Simulation summary

hydroxylated (101) face of α-cristobalite SiO₂ with 4.9 OH nm⁻² present as single silanols, band of the rock of CH3 bonded to N (mixed with the antisymmetric deformation of CH3 bonded to N; the highest in wavenumber of 3 such; 2 modes per cell) at the reacting site after the step O-H* + HfCp(NMe2)3 → O-Hf(C5H5)(NMe2)2* + HNMe2, cell covering 1.6 square nanometres; PBEsol (remark: not checked against measurements; the product may have lower forms; rough, from few k-points); IIR per cell (in-plane, x + y): 44 km/mol